Calculated properties

oxygen vacancy in low-density amorphous InGaZnO4 (5.53 g/cm³), 168-atom supercell, sample 3 by HSE06 + transition-state theory with r2SCAN prefactors (remark: a learned potential made the glass; not checked against measurements; corrected for the glass's own relaxation) => log10 of the defect's diffusivity in cm²/s (charge +2, at 100 °C) -17.7, log10 of the defect's diffusivity in cm²/s (charge +2, at 200 °C) -14.3, log10 of the defect's diffusivity in cm²/s (charge +2, at 300 °C) -12.1, log10 of the defect's diffusivity in cm²/s (charge +2, at 400 °C) -10.6
interstitial H in amorphous In-Sn-Zn oxide (In:Sn:Zn = 4:1:1), 150-atom sample no. 2 by HSE06 + transition-state theory with r2SCAN prefactors (remark: a learned potential made the glass; the activation energy is too high, to judge by measurements on In-Ga-Zn oxides) => log10 of the defect's diffusivity in cm²/s (charge +1, at 100 °C) -16.7, log10 of the defect's diffusivity in cm²/s (charge +1, at 200 °C) -13.4, log10 of the defect's diffusivity in cm²/s (charge +1, at 300 °C) -11.3, log10 of the defect's diffusivity in cm²/s (charge +1, at 400 °C) -9.9
H_i in a-In-Mg-O (In:Mg = 5:1), 145-atom supercell, sample 2 by DD-PBE0 + transition-state theory with r2SCAN prefactors (remark: a learned potential made the glass; the activation energy is too high, to judge by measurements on In-Ga-Zn oxides) => log10 of the defect's diffusivity in cm²/s (charge +1, at 100 °C) -20.9, log10 of the defect's diffusivity in cm²/s (charge +1, at 200 °C) -16.6, log10 of the defect's diffusivity in cm²/s (charge +1, at 300 °C) -13.9, log10 of the defect's diffusivity in cm²/s (charge +1, at 400 °C) -12.0
interstitial H in amorphous In-Sn-Zn oxide (In:Sn:Zn = 1:1:1), mean over samples by HISS + transition-state theory with r2SCAN prefactors (remark: a learned potential made the glass; the activation energy is too high, to judge by measurements on In-Ga-Zn oxides) => log10 of the defect's diffusivity in cm²/s (charge +1, at 100 °C) -21.5, log10 of the defect's diffusivity in cm²/s (charge +1, at 200 °C) -17.2, log10 of the defect's diffusivity in cm²/s (charge +1, at 300 °C) -14.4, log10 of the defect's diffusivity in cm²/s (charge +1, at 400 °C) -12.4
H_i in a-Ga-Zn-O (Ga:Zn = 1:2), 156-atom supercell, sample 5 by DD-PBE0 + transition-state theory with r2SCAN prefactors (remark: a learned potential made the glass; the activation energy is too high, to judge by measurements) => log10 of the defect's diffusivity in cm²/s (charge +1, at 100 °C) -19.6, log10 of the defect's diffusivity in cm²/s (charge +1, at 200 °C) -15.8, log10 of the defect's diffusivity in cm²/s (charge +1, at 300 °C) -13.4, log10 of the defect's diffusivity in cm²/s (charge +1, at 400 °C) -11.7